DFT results

K₂CuAs in Cmcm, orthorhombic, (110) facet | r2SCAN | specific surface energy 0.4 J/m^2
Mg₃CdS₄ in Pmn2₁, orthorhombic, (010) facet | r²SCAN+rVV10 | ionisation energy 6.7 eV
Ti₃Zn₂N₂ in P-3m1, trigonal | r2SCAN (remark: the magnetic order is undecided) | highest magnetic moment on any atom 0.23 Bohr magnetons | magnetization 0.00 T | unsigned degree of spin polarisation at E_F 0.00 % | E(lowest non-FM order) − E(FM) -1 meV per magnetic atom
Y₄Se₅ in I4/m, tetragonal | r2SCAN | bulk modulus B_0 65 GPa